First-principles data

Y2NiZn in P4/mmm, #123 by WC -> N(E) within ~0.2 eV of EF 0.616 states/eV per atom, average electron speed at the Fermi level 4.584 10⁵ m/s
LaRu2Ga2B in P4/mmm by vdW-DF3-opt1 -> N(E) within ~0.2 eV of EF 0.282 states/eV per atom
monoclinic tungsten diphosphide, +1.5% biaxial strain in the (100) plane by rMS-RPBEl -> N(E) within ~0.2 eV of EF 0.273 states/eV per atom, E(ε) − E(0) 7.800 meV/atom, avg. in-plane stress (+ = tension) 5.702 GPa
V4GaGeC2 in P-6m2, #187 by PBEsol -> N(E) within ~0.2 eV of EF 0.540 states/eV per atom, isotropic shear modulus μ (Hill approximation) 126.5 GPa, Young's modulus (Voigt–Reuss–Hill average) 312.4 GPa, stiffness matrix element C11 339.0 GPa, stiffness matrix element C12 99.45 GPa, stiffness matrix element C13 141.7 GPa
Au5Sn in C2 by AM05 -> N(E) within ~0.2 eV of EF 0.279 states/eV per atom
Nb5Ir in Cmmm, #65 by r²SCAN -> N(E) within ~0.2 eV of EF 0.544 states/eV per atom
fcc calcium metal in Fm-3m, #225 by PBEsol -> N(E) within ~0.2 eV of EF 1.291 states/eV per atom, average electron speed at the Fermi level 3.658 10⁵ m/s, isotropic shear modulus μ (Hill approximation) 8.06 GPa, Young's modulus (Voigt–Reuss–Hill average) 21.04 GPa, stiffness matrix element C11 22.79 GPa, stiffness matrix element C12 15.59 GPa; vs observed: shear modulus 7.35 GPa, Young's modulus 19.6 GPa (α (Cu type, fcc), 348 K), C11 22.8 GPa (single crystal), C12 18 GPa
molybdenum nickel boride (Mo2NiB2) in Immm, #71 by HSE06 -> N(E) within ~0.2 eV of EF 0.257 states/eV per atom
RuPdNi2 in P4/mmm, #123, on the lattice of MnPdNi2 by r²SCAN (remark: doubtful: the cells may be in different spin or electronic states, so their differences needn't come from the stated change) -> N(E) within ~0.2 eV of EF 0.987 states/eV per atom, average electron speed at the Fermi level 3.029 10⁵ m/s
Ba2SrAu in P4/mmm, #123 by BEEF-vdW -> N(E) within ~0.2 eV of EF 1.111 states/eV per atom, average electron speed at the Fermi level 3.020 10⁵ m/s
HfAuMg2 in F-43m, #216 by LDA (VWN) -> N(E) within ~0.2 eV of EF 0.463 states/eV per atom
ordered ScSi1.5Ge0.5 in R-3m, #166, on the lattice of Sc2Al3Ge by OFR2 (remark: doubtful) -> N(E) within ~0.2 eV of EF 0.900 states/eV per atom
CaRuPtSi2 in I-4m2, #119 by optB86b-vdW -> N(E) within ~0.2 eV of EF 0.318 states/eV per atom
SrPd2Au4 in I4/mmm, #139 by r²SCAN -> N(E) within ~0.2 eV of EF 0.331 states/eV per atom
V4Mo in R-3m, #166 by AM05 -> N(E) within ~0.2 eV of EF 1.363 states/eV per atom
Nb4Pd in C2/m, #12 by LDA (VWN) -> N(E) within ~0.2 eV of EF 0.898 states/eV per atom
Nb5Hf in C2/m, #12, -0.5% uniaxial strain along [100] by r²SCAN -> N(E) within ~0.2 eV of EF 1.421 states/eV per atom
Zn6InSn in P-6m2, #187 by AM05 (remark: doubtful) -> N(E) within ~0.2 eV of EF 0.343 states/eV per atom
MgYScCo2 in I-4m2, #119 by PBEsol -> N(E) within ~0.2 eV of EF 0.574 states/eV per atom, isotropic shear modulus μ (Hill approximation) 33.22 GPa, Young's modulus (Voigt–Reuss–Hill average) 88.74 GPa, stiffness matrix element C11 118.5 GPa, stiffness matrix element C12 76.66 GPa, stiffness matrix element C13 64.78 GPa
LaIrAs in I41md, #109, +1% biaxial strain in the (100) plane by PBEsol -> N(E) within ~0.2 eV of EF 0.570 states/eV per atom, E(ε) − E(0) 2.273 meV/atom, avg. in-plane stress (+ = tension) 1.676 GPa
Ta4Mo in R-3m, +2.25% uniaxial strain along [11-20], other dimensions held by TPSS -> N(E) within ~0.2 eV of EF 1.094 states/eV per atom
Au3Zn2 in Immm, #71 by HSE12 -> N(E) within ~0.2 eV of EF 0.190 states/eV per atom
SrCa2Au in P4mm, #99 by r2SCAN+SOC -> N(E) within ~0.2 eV of EF 0.809 states/eV per atom, average electron speed at the Fermi level 3.736 10⁵ m/s
NbW3 in P4/mmm by AM05 -> N(E) within ~0.2 eV of EF 0.395 states/eV per atom, average electron speed at the Fermi level 7.926 10⁵ m/s